When Sr2Pd3 (space group Immm) is calculated with r2SCAN meta-GGA, the Sr-site Vzz is -4.74 ×10²¹ V/m², the Sr quadrupolar asymmetry parameter ηQ is 0.58, the Sr quadrupolar coupling constant CQ (absolute value) is 34.9 MHz and the Sr NQR frequency ν_NQR (highest line) is 5.66 MHz.
We ran r2SCAN meta-GGA on Sc4Ni3Cu2 (space group C2/m) and found that its Cu-site Vzz is 2.52 ×10²¹ V/m², its Cu quadrupolar asymmetry parameter ηQ is 0.23, its Cu quadrupolar coupling constant CQ (absolute value) is 13.4 MHz and its Cu NQR frequency ν_NQR (highest line) is 6.75 MHz.
When CaTaNi10 (space group Pmmm) is calculated with r2SCAN meta-GGA, the Ca-site Vzz is 2.56 ×10²¹ V/m², the Ca quadrupolar asymmetry parameter ηQ is 0.05, the Ca quadrupolar coupling constant CQ (absolute value) is 2.53 MHz, the Ca NQR frequency ν_NQR (highest line) is 0.541 MHz, the Ta-site Vzz is 31.5 ×10²¹ V/m² and the Ta quadrupolar asymmetry parameter ηQ is 0.22.
We ran r2SCAN+rVV10 on KTl2VO4 (space group Pmn21) and found that its V-site Vzz is 0.82 ×10²¹ V/m², its V quadrupolar asymmetry parameter ηQ is 0.46, its V quadrupolar coupling constant CQ (absolute value) is 1.02 MHz and its V NQR frequency ν_NQR (highest line) is 0.215 MHz.